Simulation summary

Task: estimate the r2SCAN result for LiCu₇O₄ (P2/m, no. 10).
Answer: calculated Eg (direct) 1.069 eV

Task: estimate the PBE result for InB₅N₄As₂ (Cm, no. 8) (constrained to the InB₅N₄P₂ lattice).
Answer: N(E) within ~0.4 eV of EF 0.244 states/eV per atom

Task: estimate the rVV10 result for Sn3Si4C3Ge4 (R3m) (at 4 GPa).
Answer: N(E) within ~0.4 eV of EF 0.297 states/eV per atom

Task: estimate the PBE result for cubic BaTiO₃ (-0.8% (001) biaxial strain).
Answer: strain energy 1.846 meV/atom and mean biaxial stress (tension positive) -2.599 GPa

Task: estimate the PBE+D3(BJ) result for InGa₅PAs₅ (Cm, no. 8) (remark: doubtful: it includes the strain energy of another functional's geometry).
Answer: formation energy from the elements -0.27 eV per atom

Task: estimate the PBEsol result for TaNbP₂ (Pc, no. 7) (Pc ordering, 75% unlike pairs).
Answer: total energy with respect to the Pc configuration with 38% unlike-atom pairs -0.106 meV/atom

Q: What does revTPSS give for α-Ta?
A: The calculated bandgap energy is 0.00 eV.
Experiment gives it a band gap of 0 eV (a metal, no gap).

Q: What does LDA give for CrTiMoN₃ (P3m1, no. 156) (constrained to the CrTiZrN₃ lattice)?
A: The net spin moment is 0.44 Bohr magnetons per atom.